Computed values

HfZr2TiO8 (space group C222) was studied in PBEsol, where its energy of mixing from HfTi3O8 and HfZr3O8 in the C222 structure equals 12.80 meV/atom.
The neutral V(Se) defect in silicon(IV) selenide (space group Ibam) (36-atom host supercell, Si-rich regime) was studied in r²SCAN (remark: doubtful: it includes the strain energy of another functional's geometry), where its formation energy equals 1.43 eV.
Within PBEsol, the Bi(Ge) defect in ScTaGe2Te2 (space group P4mm) (1 out of 8) is found to have a density of states within about 0.4 eV of the Fermi level of 0.334 states/eV per atom.
the (001) RuNiSi2 surface (space group P2_1) (13.7 Å thick) was studied in PET-OMat-S (machine-learned potential), where its surface energy equals 1.79 J/m2.
NaAlGe (space group P4/nmm) was studied in optB86b-vdW (remark: doubtful: it includes the strain energy of another functional's geometry), where its formation energy equals -0.22 eV/atom.
In experiments on NiSi (Pnma), the work function is 4.82 eV. the (100) MnP-type nickel monosilicide surface (space group Pnma) (10.2 Å thick) was studied in PBE, where its work function equals 4.76 eV.
Co substituting for Ni in FeNi4 (space group C2/m) (1 in 24) was studied in PBE, where its density of states within about 0.4 eV of the Fermi level equals 1.146 states/eV per atom, its spin polarisation near the Fermi level equals -61.95 %, its net spin moment of the cell equals 32.7 μB and its largest spin moment on one atom equals 2.802 μB.
Within revPBE, K2PdBr3Cl (space group Amm2) is found to have a volume of 36.8 Å³/atom.
Mg3SeO6 (space group R-3) was studied in MACE-MPA-0 (machine-learned potential), where its volume equals 10.6 Å³/atom.
Within PBEsol, the Te(Br) defect in a sheet of titanium(III) bromide (doped with 16.7% tellurium) is found to have a density of states within about 0.4 eV of the Fermi level of 0.389 states/eV per atom, a spin polarisation near the Fermi level of 73.90 %, a net spin moment of the cell of 1.021 μB and a largest spin moment on one atom of 0.497 μB.
Within PBEsol, In2GaAsSb2 (space group P3m1) is found to have a lowest optical phonon at the zone centre (negative if imaginary) of 32.09 cm⁻¹.
Within PBEsol, the neutral V(Li) defect (site 1 of 3) in Li5SbO5 (space group C2/m) (supercell size: 44 atoms) is found to have a mean outward shift of the defect site's first shell of neighbours of 0.119 Å and a largest shift of a host atom of 0.259 Å.